Computed values

When an O atom (of a hydroxyl; neighbours Zn at 2.09 Å (which has 4 O), In at 2.19 Å (6 O), In at 2.34 Å (6 O); H at 0.986 Å; 0.99 Å from the defect) at interstitial H (charge +1; as a hydroxyl; nearest metals Zn at 2.4 Å, Zn at 2.4 Å, Zn at 2.6 Å, In at 2.6 Å and In at 2.9 Å) in non-crystalline In-Zn oxide of metal composition In:Zn = 1:3 (broadened by 1 eV, energy scale aligned to the experimental peak of ZnO) is calculated with r²SCAN with a full core hole (remark: not checked against measurements; a learned potential made the glass), the peak absorption cross section at the oxygen K edge (1st peak out of 2) is 1.30 Mb and the absolute height of the 2nd of 2 peaks in the oxygen K-edge absorption spectrum is 1.31 Mb.

We ran DD-PBE0 on HSE06 geometries on W on Hf's site next to Y on Hf's site in HfZrO4 in Pc (polar orthorhombic phase, Hf and Zr in alternate (001) planes, charge -1, spin 1, about C1 symmetry, nucleus: W with 7 O at 2.03 to 2.29 Å, part of the defect and with the most spin) (remark: transition-metal guests' couplings missed their lab check; the orbital term is left out, and may be large; the isotropic part lacks core polarization) and found that its axial part b of the tungsten-183 hyperfine interaction (A∥ = a_iso + 2b) is 9.40 MHz.

When an O atom (bonded to 2 Ga and 1 Zn; 3.46 Å from the defect) at an O vacancy (charge +2; the missing O was bonded to 1 In, 1 Ga and 2 Zn; nearest metals Zn at 1.5 Å, Ga at 2.3 Å, In at 2.4 Å, Ga at 3.2 Å and Zn at 3.3 Å) in amorphous InGaZnO4 of low density (5.53 g/cm³) is calculated with r2SCAN (remark: not checked against measurements; a learned potential made the glass; without the cell's charged background, about 0.2 eV higher per unit of positive charge; with the core hole its sign may differ), the O 1s XPS binding energy shift (initial-state approximation) referenced to the mean of all O sites in the defect-free film is -0.09 eV and the initial-state O 1s core-level binding energy shift relative to the same atom in the defect-free structure is -0.18 eV.

We ran r²SCAN+rVV10 on Ti3 cluster adsorbed on the bare (100) surface of distorted cubic TaN (lowest total energy among the structures sampled, no cluster-surface reaction) (remark: this method missed its lab check; the intact adatom is only metastable; rests on an intact structure that is metastable against reacting with the surface; the slab's magnetism may be an artefact; a soft, vacancy-free slab, unlike the real crystal) and found that its −E_form per atom of the adsorbed cluster, relative to isolated adatoms (positive = stable) is 0.56 eV and its energy required to detach a single atom from the cluster onto the bare surface as an isolated adatom is 0.80 eV.

When the dissociation of adsorbed CH₃OH into adsorbed CH₃ and adsorbed OH on Ru(0001) bearing 0.6 p-cymene molecules per nm² (1.59 nm² cell, cymene: p-cymene) is calculated with harmonic transition-state theory on optB88-vdW//rev-vdW-DF2 (remark: the same calculation in rev-vdW-DF2 missed its lab check on clean surfaces' barriers), the log10(k_f/s⁻¹) at 200 °C is -3.7, the log10(k_f/s⁻¹) at 300 °C is -0.6, the log10(k_f/s⁻¹) at 400 °C is 1.6, the base-10 logarithm of the per-site reverse rate constant in s⁻¹ at 300 °C and unit coverages is -7.9 and the log10 of the reactive sticking probability at 300 °C, assuming no blocking by the layer is -10.9.

We ran harmonic transition-state theory on r²SCAN+rVV10//rev-vdW-DF2 on Al(CH₃)₃_ad → Al(CH₃)₂_ad + CH₃_ad on Cl-precovered Al₃Ta(110) (Al-term., 8.6 Cl_ad/nm²) (periodic surface cell of 1.4 square nanometres) (remark: the same calculation in rev-vdW-DF2 missed its lab check on clean surfaces' barriers; the layer has a lower arrangement that the search missed; the surface itself rearranges; counts from the reactant's rearranged layer; the top may be too high, as its layer is in a higher form than the reactant's; may include a further rebuilding of the surface; any barrier to entering the layer is left out; only an estimate, as no saddle converged) and found that its log10 of the reactive sticking probability at 300 °C, assuming no blocking by the layer is -7.2.

When the first transition state in the aqueous cleavage of the Si-O bond of Si(OH)3-OSi(CH3)3 (a cluster model of a silylated oxide or low-k film) by OH⁻ (3 further explicit waters, etchant at 1 mol/L, associative path; at this point: Si-O forms) is calculated with B3LYP-D4/C-PCM, the Si–O distance to the leaving group is 1.661 Å, the imaginary frequency magnitude is 197 cm-1, the forming Si–O bond distance is 2.325 Å and the entering group–reaction centre–leaving group angle is 177 degrees.

We ran harmonic transition-state theory on RPBE//rev-vdW-DF2 on the decomposition of SiI₃N(CH₃)₂* to N(CH₃)₂* + SiI₃* on the Si-terminated (101̄1) facet of hexagonal-phase MoSi₂ (remark: the surface itself rearranges; an adsorbate has partly split) and found that its base-10 logarithm of the per-site reverse rate constant in s⁻¹ at 300 °C and unit coverages is -4.7.

When Moᵢ diffusion in wurtzite BeO in P6₃mc, no. 186 (path: the lowest for long-range travel within one plane, charge +2) is calculated with PBEsol (remark: the supercell may bias an open shell's anisotropy; not checked against measurements), the slope of migration energy vs. tensile biaxial strain in the (001) plane is -49 meV/%, the smallest signed change in migration barrier per unit tensile strain over all orientations, uniaxial stress along [100] is -67 meV/% and the maximum strain derivative of the migration barrier over orientations, uniaxial stress along [100] (tensile strain positive) is 46 meV/%.

When Mg on Ga's site at the P core of the Lomer edge dislocation in GaP in F-43m (Burgers vector 1/2⟨110⟩, line along ⟨110⟩, glide plane (001), core structure: 5/7 ring, one defect per 15.4 Å of line) is calculated with HSE06 on r²SCAN geometries (remark: the same calculation in r2SCAN missed its lab check in Si; includes the potential of a charged line, which depends on the cell; the crystal between the cell's cores is strongly sheared), the dislocation binding energy of the defect with charge -1, positive if attractive is 1.35 eV.

When the gas-phase dissociative electron attachment e⁻ + VH(vinyl)3 → V(vinyl)3 + H⁻ is calculated with B2GP-PLYP-D3(BJ)//ωB97X-D3(BJ) (remark: not checked against measurements), the 0 K thermochemical threshold energy is 1.57 eV.

When thermal atomic layer deposition of HfN from HfBr₄, followed by H₂ and then NH₃, on the mixed Hf/N-terminated HfN(100) surface (doses: 10 Pa for 2 s then 100 Pa for 10 s then 100 Pa for 10 s, with 5 s purges) is calculated with a mean-field microkinetic model on optB88-vdW//rev-vdW-DF2 (worse than guessing on published processes) (remark: this model missed its lab check; the model lacks some of a nitride's states, so a lack of growth may be false; no growth of HfN; that may be false, as this functional puts deposition too far uphill), the net Hf deposition per ALD cycle at 400 °C is 0.013 atoms/nm² and the net N deposition per ALD cycle at 400 °C is 0.017 atoms/nm².

When the aqueous cleavage of the Si-O bond of Si(OSi(OH)3)F2-OSi(OH)3 (a cluster model of SiO2) by water (helped by H3PO4) (associative pathway, 3 additional explicit waters, etchant concentration 1 mol/L) is calculated with ωB97M-V/C-PCM//B3LYP-D4 (remark: this method missed its lab check; in ωB97M-V/SMD it lies below a neighboring minimum, so is no barrier from that side), the ΔG‡ for H transfer via TS3 measured from the separated reactants at 25 °C is 34.3 kJ mol⁻¹.

We ran LAK on r²SCAN geometries on an O atom (bonded to 2 Ga and 2 Zn; to 1 Ga and 2 Zn without the defect; 2.76 Å from the defect) at interstitial H (charge -1; as a hydroxyl; nearest metals Ga at 2.4 Å, Ga at 2.6 Å, Zn at 2.7 Å, Ga at 2.8 Å and Ga at 2.8 Å) in amorphous Ga-Zn oxide (Ga:Zn = 1:1) (remark: such values missed their lab check; a learned potential made the glass; metals trap two of the electrons; the sign means little, as η is near 1) and found that its nuclear quadrupole coupling constant C_Q of ¹⁷O is 2.91 MHz.

When the reaction Al* + PEt3(g) → Al(PEt3)* at a top Al atom (originally bonded to 5 F) on α-AlF₃(011̄2), five-coordinated site (in-plane supercell area: 1.92 nm2) is calculated with RPBE//r²SCAN+rVV10 (remark: not checked against measurements), the ΔE_uptake of the ligand is -0.54 eV.

When gaseous SeH(OSiMe3)⁻ (doublet, anion of: hydrido(trimethylsiloxo)selenium) is calculated with ωB97X-D3(BJ), the Se–H interatomic distance (central atom to ligand) is 1.463 Å, the Se–O separation is 2.436 Å and the bond angle ∠(H–Se–O) is 81 degrees.

We ran PBEsol on the band of the C-H stretch of CH bonded to two C and two Co (one mode per cell) at the reacting site after the step aniline → NHPh* + H* (aniline dissociates at a bond to H) on bare cobalt (0001) substrate (slab model with a cell area of 0.8 nm²) (remark: not checked against measurements; the product may have lower forms) and found that its integrated IR absorption intensity per cell, polarised along the surface normal is 0.1 km/mol.

We ran r²SCAN with a full core hole on an O atom (neighbours Zn at 1.98 Å (which has 3 O), Zn at 2.09 Å (5 O), In at 2.20 Å (6 O), In at 2.23 Å (5 O); 2.45 Å from the defect) at an O vacancy (charge 0; the missing O was bonded to 3 In and 1 Zn; nearest metals In at 1.7 Å, Zn at 1.8 Å, In at 2.2 Å, In at 3.0 Å and In at 3.3 Å) in non-crystalline In-Zn oxide of metal composition In:Zn = 2:1 (remark: such values missed their lab check; a learned potential made the glass; it may ionize in a larger cell) and found that its O K-edge absorption onset shift relative to the same atom without the defect is -0.31 eV and its O K-edge absorption centroid shift relative to the same atom without the defect is -0.43 eV.

When a single Co adatom on Rh(111) with a quarter monolayer of Cl is calculated with transition-state theory on PBEsol (remark: not checked against measurements; the added element's arrangement is assumed; the prefactor is assumed, and may be tenfold off), the single-path hopping rate in the most favorable direction at 25 °C is 5.5e+06 s⁻¹, the single-path hopping rate in the most favorable direction at 100 °C is 1.1e+08 s⁻¹, the single-path hopping rate in the most favorable direction at 250 °C is 3.9e+09 s⁻¹ and the single-path hopping rate in the most favorable direction at 400 °C is 2.9e+10 s⁻¹.

We ran rev-vdW-DF2//r²SCAN+rVV10 on the reaction C2H5* + H* → C2H6(g) (recombinative desorption) at two top atoms that face each other across a trough (Al-C2H5 and N-H) on otherwise clean AlN(10-10) (1.23 nm² cell) (remark: r2SCAN+rVV10 missed its lab check on barriers; the saddle covers only part of the step) and found that its E_act, referenced to the start of the path is 1.11 eV and its largest energy rise from any state to any later state along the reaction coordinate, including product desorption is 1.11 eV.

When the removal of one surface atom as SiI4(g) on initially unpassivated, dimerized silicon (100) in the buckled p(2×2) structure, after adsorbing 5.1 iodine atoms per nm² (in-plane supercell area: 1.18 nm2) is calculated with RPBE//r²SCAN+rVV10 (remark: not checked against measurements; an upper bound), the energy of removal at the most favourable site found, using surface ligands where any are needed is 4.32 eV.

We ran r2SCAN on an In atom (bonded to 6 O at 2.12 to 2.49 Å) (the lower in coupling of 2 such) in amorphous In-Ga-Zn oxide (In:Ga:Zn = 3:2:1) (defect-free, quenched sample 3) (remark: such values missed their lab check, which had only other elements; a learned potential made the glass) and found that its ¹¹⁵In nuclear quadrupole coupling constant (C_Q) is -249 MHz and its asymmetry η_Q of the quadrupole coupling tensor is 0.79.

We ran RPBE + harmonic transition-state theory on rescaled r²SCAN geometries and vibrations on Pᵢ diffusion in C1 Ti1 in Fm3̄m, no. 225 (ground state P on a C site with the C atom pushed out, 1 bar P2, dilute limit, no compound formation) (remark: not checked against measurements; the lowest interstitial has a host atom off its site, which may take a high barrier to reach; in the undisturbed crystal it would dissolve less, bind to vacancies more strongly and perhaps move faster; a lower path may have been missed; reaching this path from the most stable site may cost more) and found that its log10 permeability in atoms/(m·s) at 100 °C is -72.1, its log10 permeability in atoms/(m·s) at 400 °C is -32.1 and its log10 permeability in atoms/(m·s) at 800 °C is -13.5.

When an O vacancy with 2 N in place of 2 O beside it near the interface of amorphous HfO2 on amorphous InGaZn4O7 (0.2 Å into the amorphous HfO2 from interface 1) is calculated with HSE06 (remark: one site in one model; the glass itself may hold the carrier; involves a charge at which two N have bonded as N2 or its anion; the defect moves or rebonds away from this site; its depth differs with its charge; this method missed its lab check), the thermodynamic transition level ε(+6/+5) relative to the valence band maximum of amorphous InGaZn₄O₇ is 2.43 eV.

We ran HSE06 on r²SCAN geometries on an O atom (bonded to 2 In and 1 Ga; 3.45 Å from the defect) at an O vacancy (charge 0; the missing O was bonded to 1 In and 2 Ga; nearest metals Ga at 1.6 Å, In at 1.7 Å, Ga at 2.2 Å, Zn at 2.9 Å and In at 3.1 Å) in amorphous indium gallium zinc oxide with an atomic ratio of In:Ga:Zn = 2:3:1 (remark: such values missed their lab check; a learned potential made the glass) and found that its nuclear quadrupole coupling constant C_Q of ¹⁷O is 6.02 MHz.

When an added Ti atom (bonded to 6 O at 1.79 to 2.22 Å; 2.4 Å into the amorphous InGa3Zn2O8 from the interface) at Ti on Ga's site with added H (charge +2; 2.7 Å into the amorphous InGa3Zn2O8 from the interface) in a stack of a-HfO₂/a-InGa₃Zn₂O₈ stack is calculated with HSE06 ΔSCF (remark: atoms' shifts narrowly missed their lab check; one small model of the interface; includes a wider rearrangement of the stack), the Ti 2p3/2 core-level binding energy referenced to the a-InGa₃Zn₂O₈ VBM (calibrated against one experimental line) is 455.55 eV.

We ran r2SCAN on vanadium (V, which isn't a vacancy) on Sr's site in cubic SrTiO3 in Pm-3m and found that its Q_Bader(V), q = +3 is 2.29 e, its Q_Bader(V), q = +2 is 2.10 e, its Q_Bader(V), q = +1 is 1.88 e and its Q_Bader(V), q = 0 is 1.58 e.

We ran rev-vdW-DF2 on Ti(N(CH3)2)2Cl2 adsorbed on Si/Ti-terminated C54-TiSi2(131) (axes a < b < c) (remark: this method missed its lab check on binding energies) and found that its adsorption free energy in the harmonic approximation at 200 °C and 10 Pa is -1.56 eV, its adsorption free energy in the harmonic approximation at 300 °C and 10 Pa is -1.21 eV and its adsorption free energy in the harmonic approximation at 400 °C and 10 Pa is -0.86 eV.

When an O atom (bonded to 2 Ga and 1 Zn; to 3 Ga without the defect; 3.43 Å from the defect) at interstitial H (charge -1; as a hydroxyl; nearest metals Ga at 2.4 Å, Zn at 2.5 Å, Zn at 2.5 Å, Ga at 2.6 Å and Ga at 2.7 Å) in non-crystalline Ga-Zn oxide of metal composition Ga:Zn = 5:1 is calculated with LAK on r²SCAN geometries (remark: such values missed their lab check; a learned potential made the glass; metals trap two of the electrons; includes a lasting rearrangement of the glass; the sign means little, as η is near 1), the nuclear quadrupole coupling constant C_Q of ¹⁷O is -2.69 MHz.

When CCCH₂CH₂C(O)O* dissociation to CCCH₂CH₂CO* + O* at the (100) surface of iridium is calculated with rev-vdW-DF2 (remark: this method missed its lab check), the reaction barrier measured from the adsorbed reactant is 0.31 eV.

When a Si atom (bonded to 1 H at 1.50 Å, 1 O at 1.73 Å and 3 Si at 2.35 to 2.53 Å; bonded to the added H; 0.6 Å into the Si from the interface) at a regular Si-Si bond with added H (charge -1; 0.3 Å into the amorphous SiO2 from the interface) in a stack of SiO₂/Si(001) is calculated with r²SCAN ΔSCF on HSE06 geometries (remark: atoms' shifts narrowly missed their lab check; one small model of the interface; the passivant doesn't stay bonded at the defect; the frozen core made Si's shifts 12% too large in test molecules), the Si 2p core-level shift relative to the same atom in the defect-free structure is -0.87 eV.

When the etch step (*O)2SiF2 + HF(g) + NH3(g) → (*O)SiF3 + *OH + NH3(g) (HF breaking the Si-O back bond, with NH3 as the proton's relay; once the site has reacted with 2 HF) on bare α-quartz SiO2(0001), closed by siloxane bridges (1.44 nm² cell) is calculated with HSE06-D3(BJ)//r²SCAN+rVV10 (remark: one edge is a state of the slab's back; the saddle covers only a later part of the step), the computed E_gap (thin slab, incl. surface states, TS) is 7.23 eV.